Simulation summary

When tetragonal Fe3MnNi12 intermetallic (P4/mmm) is calculated with PBEsol, the shear sound speed (polycrystalline) is 3.500 km/s and the Debye temperature from elastic constants is 527.8 K.
We ran r2SCAN-L on antiperovskite Ca3SnO (Pm-3m) (-0.75% uniaxial strain along [111]) and found that its strain energy is 0.640 meV atom⁻¹ and its σ (uniaxial, tension positive) is -0.974 GPa.
We ran LDA on trigonal CSe2 (P-3m1) and found that its E_form is 1.32 eV atom⁻¹.
When HfPtS4 (I41md) is calculated with r2SCAN-L, the N(E) within ~0.4 eV of E_F is 0.393 states/eV per atom.